Computed values

hydroxylated anatase TiO2(001), with 4.7 terminal OH per nm², reaction O-H* + ZrCl4 → O-ZrCl3* + HCl (first ligand exchange), 1.28 nm² cell by r2SCAN+rVV10 => ZPE correction to the activation barrier, relative to the adsorbed state -0.11 eV, ΔE_ZPE of the TS with respect to the separated reactants -0.07 eV, zero-point energy correction to the adsorption energy before reaction 0.04 eV, ΔZPE of reaction (separated reactants → separated products) -0.11 eV
clean Ge(001)-(2×1) apart from the reaction site, reaction Br* + H* → HBr(g) (recombinative desorption) at facing atoms of two dimer rows (Ge-Br and Sn-H), 2.56 nm² cell by r2SCAN+rVV10 => ΔE_ZPE of activation -0.05 eV, difference in zero-point energy between the separated products and the reactant state (products minus reactant) -0.04 eV